Relaxed structures from a DFT study of Ta at the Σ17 (410)[001] symmetric tilt grain boundary in fcc Cu

They can include metastable forms and reference structures, such as a clean host or a free molecule. Learned potentials proposed many of the starting structures, and made any amorphous part.

A bicrystal and its third vector (Cu161Ta), relaxed in r2SCAN:
162
Lattice="5.3635 -7.3714 0 5.3635 7.3714 0 0 -0.0001 24" pbc="T T T"
Cu 3.577 -4.216 -0.001
Cu 1.792 -2.363 -0.001
Cu 5.369 -2.369 -0.001
Cu 8.946 -2.363 -0.001
Cu 3.581 -0.564 -0.001
Cu 7.157 -0.564 -0.001
Cu 5.369 3.158 -0.002
Cu 5.369 6.814 -0.001
Cu 5.369 -5.789 1.152
Cu 3.587 1.577 1.153
Cu 7.151 1.577 1.153
Cu 1.795 -0.203 1.534
Cu 5.369 -0.211 1.534
Cu 8.943 -0.202 1.534
Cu 3.58 -2.047 1.855
Cu 7.158 -2.047 1.855
Cu 5.369 5.33 1.855
Cu 5.369 -3.658 2.2
Cu 3.584 3.712 2.198
Cu 7.154 3.712 2.197
Cu 1.794 2.008 2.738
Cu 5.369 2.008 2.747
Cu 8.944 2.008 2.738
Cu 5.369 -7.175 3.211
Cu 3.583 0.19 3.213
Cu 7.154 0.19 3.213
Cu 5.369 -1.553 3.627
Cu 1.794 -1.548 3.619
Cu 8.944 -1.548 3.619
Cu 3.58 -3.252 4.033
Cu 7.157 -3.252 4.033
Cu 5.369 4.124 4.035
Cu 5.369 -4.965 4.447
Cu 3.577 2.404 4.447
Cu 7.16 2.404 4.447
Cu 1.794 0.654 4.905
Cu 5.368 0.65 4.906
Cu 8.943 0.654 4.905
Cu 3.581 -1.101 5.369
Cu 7.156 -1.101 5.369
Cu 5.368 6.278 5.363
Cu 5.368 -2.828 5.799
Cu 3.578 4.547 5.789
Cu 7.158 4.547 5.789
Cu 3.582 -4.545 6.202
Cu 7.155 -4.545 6.202
Cu 5.368 2.82 6.187
Cu 5.368 -6.269 6.626
Cu 3.581 1.097 6.623
Cu 7.155 1.097 6.623
Cu 5.368 -0.659 7.086
Cu 1.791 -0.65 7.078
Cu 8.945 -0.65 7.078
Cu 5.368 4.959 7.526
Cu 3.583 -2.408 7.551
Cu 7.153 -2.408 7.551
Cu 5.368 -4.121 7.967
Cu 3.583 3.248 7.952
Cu 7.152 3.248 7.952
Cu 5.368 1.543 8.366
Cu 1.79 1.555 8.368
Cu 8.945 1.556 8.368
Cu 3.577 -0.194 8.77
Cu 7.158 -0.194 8.77
Cu 5.368 7.181 8.773
Cu 1.774 -2.001 9.228
Cu 8.96 -2.001 9.226
Cu 5.368 -2.024 9.29
Cu 3.554 -3.706 9.818
Cu 7.181 -3.707 9.818
Cu 5.367 3.66 9.792
Cu 3.594 2.026 10.128
Cu 7.14 2.027 10.128
Cu 5.368 -5.301 10.156
Cu 1.781 0.22 10.447
Cu 8.954 0.221 10.446
Cu 5.368 0.187 10.463
Cu 3.526 -1.545 10.833
Cu 7.211 -1.546 10.834
Cu 5.365 5.792 10.841
Cu 5.367 -6.816 11.999
Ta 5.367 -3.127 11.999
Cu 3.585 0.557 11.999
Cu 7.15 0.557 11.999
Cu 1.83 2.319 11.999
Cu 8.904 2.32 12
Cu 5.367 2.367 12
Cu 3.571 4.204 12.003
Cu 7.163 4.204 11.985
Cu 3.522 -1.548 13.164
Cu 7.21 -1.546 13.165
Cu 5.37 5.79 13.156
Cu 5.367 0.185 13.535
Cu 1.781 0.22 13.552
Cu 8.954 0.219 13.552
Cu 5.367 -5.3 13.842
Cu 3.595 2.026 13.871
Cu 7.14 2.025 13.871
Cu 3.553 -3.707 14.181
Cu 7.181 -3.707 14.18
Cu 5.368 3.659 14.207
Cu 5.367 -2.025 14.708
Cu 1.775 -2.001 14.773
Cu 8.961 -2.002 14.771
Cu 3.577 -0.195 15.228
Cu 7.158 -0.195 15.229
Cu 5.368 7.18 15.225
Cu 5.368 1.542 15.632
Cu 1.79 1.555 15.63
Cu 8.945 1.555 15.63
Cu 5.368 -4.122 16.032
Cu 3.583 3.247 16.046
Cu 7.152 3.247 16.047
Cu 3.583 -2.409 16.448
Cu 7.153 -2.409 16.447
Cu 5.368 4.959 16.473
Cu 1.791 -0.65 16.921
Cu 5.368 -0.66 16.912
Cu 8.945 -0.651 16.92
Cu 5.368 -6.269 17.373
Cu 3.581 1.096 17.375
Cu 7.155 1.096 17.375
Cu 3.581 -4.546 17.796
Cu 7.155 -4.546 17.796
Cu 5.368 2.819 17.811
Cu 5.368 -2.829 18.199
Cu 3.578 4.546 18.21
Cu 7.158 4.546 18.21
Cu 3.581 -1.102 18.63
Cu 7.156 -1.102 18.63
Cu 5.368 6.277 18.635
Cu 5.368 0.649 19.092
Cu 1.794 0.653 19.094
Cu 8.943 0.653 19.094
Cu 5.369 -4.965 19.552
Cu 3.577 2.403 19.551
Cu 7.16 2.403 19.551
Cu 3.58 -3.252 19.965
Cu 7.157 -3.253 19.965
Cu 5.369 4.123 19.963
Cu 5.369 -1.554 20.371
Cu 1.794 -1.549 20.379
Cu 8.944 -1.549 20.379
Cu 5.369 -7.176 20.788
Cu 3.583 0.19 20.785
Cu 7.154 0.19 20.785
Cu 1.794 2.008 21.261
Cu 5.369 2.007 21.251
Cu 8.944 2.008 21.26
Cu 5.369 -3.658 21.799
Cu 3.584 3.711 21.801
Cu 7.154 3.711 21.801
Cu 3.58 -2.047 22.143
Cu 7.158 -2.047 22.143
Cu 5.369 5.329 22.144
Cu 1.795 -0.203 22.464
Cu 5.369 -0.211 22.464
Cu 8.943 -0.203 22.464
Cu 5.369 -5.79 22.846
Cu 3.587 1.576 22.845
Cu 7.151 1.576 22.845
Cu 7.161 -4.216 23.997

A bicrystal and its third vector (Cu53Ta), relaxed in r2SCAN:
54
Lattice="3.5757 0 0 -1.7878 7.3714 -0.0002 0 -0.0006 24.0331" pbc="T T T"
Cu 1.789 3.156 0.006
Cu 0.003 5.005 0
Cu 1.791 6.807 0
Cu 0.003 1.575 1.155
Cu 0.003 7.165 1.536
Cu 1.791 5.323 1.855
Cu 0.003 3.71 2.203
Cu 1.791 2.009 2.742
Cu 0.003 0.194 3.215
Cu 0.003 5.823 3.624
Cu 1.791 4.124 4.038
Cu 0.003 2.408 4.45
Cu 1.791 0.654 4.904
Cu 1.791 6.276 5.37
Cu 0.003 4.549 5.794
Cu 1.791 2.825 6.201
Cu 0.003 1.1 6.623
Cu 0.003 6.714 7.079
Cu 1.791 4.955 7.545
Cu 0.003 3.246 7.96
Cu 1.791 1.552 8.364
Cu 1.791 7.178 8.758
Cu 0.003 5.356 9.26
Cu 1.791 3.668 9.839
Cu 0.003 2.035 10.139
Cu 1.791 0.216 10.445
Cu 1.791 5.864 10.834
Cu 0.003 0.565 12.017
Cu 1.79 2.291 12.016
Ta 0.003 4.249 12.016
Cu 1.79 5.864 13.199
Cu 1.791 0.216 13.588
Cu 0.003 2.036 13.894
Cu 1.79 3.668 14.193
Cu 0.002 5.356 14.771
Cu 1.791 7.178 15.275
Cu 1.79 1.553 15.668
Cu 0.003 3.247 16.073
Cu 1.79 4.955 16.488
Cu 0.003 6.714 16.954
Cu 0.003 1.101 17.409
Cu 1.791 2.825 17.831
Cu 0.002 4.55 18.239
Cu 1.79 6.277 18.663
Cu 1.791 0.655 19.129
Cu 0.003 2.409 19.583
Cu 1.791 4.124 19.995
Cu 0.003 5.824 20.409
Cu 0.003 0.195 20.819
Cu 1.791 2.01 21.291
Cu 0.003 3.71 21.83
Cu 1.791 5.324 22.176
Cu 0.003 7.166 22.497
Cu 0.003 1.577 22.879
